Q: What does MACE-MPA-0 (machine-learned potential) give for VSi4C5 (R3m)?
A: The frequency of the lowest Γ-point optical mode (negative values denote imaginary frequencies) is 109.4 cm-1.

Task: estimate the DFT-LDA result for C7H6P2 (P21) (remark: doubtful: it includes the strain energy of another functional's geometry).
Answer: formation energy 0.1 eV/atom

Q: What does r2SCAN meta-GGA give for LaMn2Al5 (I4/mmm)?
A: The volumetric mass density is 4.418 g/cm3, the average nearest-neighbour interatomic distance is 2.717 Å, the length of lattice vector a is 4.240 Å, the c lattice constant is 16.04 Å and the mean bond length between the La site and its 12 nearest neighbours is 3.113 Å.

Q: What does r2SCAN meta-GGA give for ordered Mg0.6Zn0.4Se0.2Te0.1S0.7 (Pm)?
A: The volumetric mass density is 3.323 g/cm3, the average nearest-neighbour interatomic distance is 2.418 Å, the length of lattice vector a is 6.934 Å, the unit cell dimension b is 4.012 Å, the c lattice constant is 16.63 Å and the lattice angle β of the conventional cell is 97.75 °.

Task: estimate the r2SCAN meta-GGA result for Lu8AsPS4 (Amm2).
Answer: average DOS within approximately ±0.4 eV of the Fermi level 0.466 states/eV per atom

Q: What does r2SCAN meta-GGA give for Ta3SnC (Cmcm)?
A: The formation energy is -0.3 eV/atom.

Q: What does HSE06 hybrid DFT give for Cs2CAs2 (I4/mmm)?
A: The calculated bandgap is 2.0 eV.

Task: estimate the r2SCAN meta-GGA result for ordered In0.4Al0.6P (R3m) (-0.75% biaxial strain parallel to (10-10)).
Answer: calculated lowest direct band-gap energy E_dir 2.086 eV